Simulation summary

At the DFT (r2SCAN) level, Ir4HfSc3 [I4/mmm] shows an avg. Bader charge (Sc) of 1.64 e, an avg. Bader charge (Hf) of 1.80 e and an avg. Bader charge (Ir) of -1.68 e. According to DFT (r2SCAN), Zr3Mg [Pmmn] has an avg. Bader charge (Mg) of 1.40 e and an avg. Bader charge (Zr) of -0.47 e. At the DFT (r2SCAN) level, Pd2KP2 [C2/m] shows an avg. Bader charge (K) of 0.82 e, an avg. Bader charge (Pd) of -0.12 e and an avg. Bader charge (P) of -0.29 e. According to DFT (r2SCAN), thorium orthosilicate [P21/c] has an avg. Bader charge (Th) of 2.91 e, an avg. Bader charge (Si) of 3.31 e and an avg. Bader charge (O) of -1.56 e. At the r2SCAN+U level, SnCrLi2F6 [P1] shows an avg. Bader charge (Li) of 0.92 e, an avg. Bader charge (Cr) of 1.56 e, an avg. Bader charge (Sn) of 1.61 e and an avg. Bader charge (F) of -0.84 e. At the r2SCAN+rVV10 level, AuTl2AsS4 [P21/m] shows an avg. Bader charge (Tl) of 0.66 e, an avg. Bader charge (Au) of 0.11 e, an avg. Bader charge (As) of 1.14 e and an avg. Bader charge (S) of -0.64 e. At the DFT (r2SCAN) level, In2Au6Mn [P42/mnm] shows an avg. Bader charge (Mn) of 0.98 e, an avg. Bader charge (Au) of -0.45 e and an avg. Bader charge (In) of 0.86 e. At the DFT (r2SCAN) level, AlRh6V [P4/mmm] shows an avg. Bader charge (V) of 1.31 e, an avg. Bader charge (Rh) of -0.55 e and an avg. Bader charge (Al) of 2.01 e. According to DFT (r2SCAN), TaPt8Ga2 [C2/m] has an avg. Bader charge (Ta) of 1.88 e, an avg. Bader charge (Pt) of -0.47 e and an avg. Bader charge (Ga) of 0.93 e. According to r2SCAN+U, FeCuLa2O6 [C2/m] has an avg. Bader charge (La) of 2.16 e, an avg. Bader charge (Cu) of 1.36 e, an avg. Bader charge (Fe) of 1.90 e and an avg. Bader charge (O) of -1.26 e. According to DFT (r2SCAN), IrZrBiO6 [P-31c] has an avg. Bader charge (Bi) of 2.09 e, an avg. Bader charge (Zr) of 2.66 e, an avg. Bader charge (Ir) of 2.00 e and an avg. Bader charge (O) of -1.13 e. At the r2SCAN+rVV10 level, BiPdGd [F-43m] shows an avg. Bader charge (Gd) of 1.58 e, an avg. Bader charge (Pd) of -1.00 e and an avg. Bader charge (Bi) of -0.58 e.